DFT results

Crystal	Case	Functional	Remark	Result
hydroxylated anatase TiO2 (001) facet with 4.7 singly coordinated OH groups per nm²	O atom (in C4H11O3Ti; bonded to C and Ti) of the adsorbed product of the step O-Ti(OEt)3* + H2O → O-Ti(OH)(OEt)2* + EtOH (earlier: Ti(OEt)4 monomer binds at O-H and loses OEt as EtOH), coverage 0.78 per nm²	r2SCAN+rVV10	the real surface's full reconstruction is left out; the product may have lower forms	bond length d(O-C) 1.41 Å; bond length d(O-Ti) 1.78 Å; height z (z = 0 at the top heavy atom of the adsorbate-free surface) 2.4 Å
fluorinated monoclinic HfO2(001) surface with 7.6 bridging F atoms per nm²	O atom (bonded to C, and to Hf of the surface; one of 2 alike) of intact adsorbed Mo(CO)6, coverage 0.95 per nm²	r2SCAN+rVV10	one of several forms of this termination; the surface is metastable, as it has a lower form	bond length d(O-C) 1.15 Å; O–Hf bond length to the surface 2.55 Å; height z (z = 0 at the top heavy atom of the adsorbate-free surface) 1.2 Å